Calculations on the reaction HfCl4 → HfCl3* + Cl* at a full inhibitor layer of butyl(dimethylamino)dimethylsilane (bound by SiMe2(nBu)(NMe2) + H* → SiC6H15* + C2H7N; 2.5 per nm²), less one molecule per cell, on a-HfO2 with an OH site density of 6.7 sites/nm² (1.19 nm² cell, gas at 10 Pa) with transition-state theory on optB88-vdW//r2SCAN+rVV10 (remark: not checked against measurements; an unconfirmed saddle; one patch of a glass that a learned potential made; the product can fall back, so it assumes a further step that takes 1 s; with estimated vibrations) yield a log10 of the net rate per site in s⁻¹, ignoring competing reactions (150 °C) of -7.4, a log10 of the net rate per site in s⁻¹, ignoring competing reactions (250 °C) of -5.9 and a log10 of the net rate per site in s⁻¹, ignoring competing reactions (350 °C) of -5.5.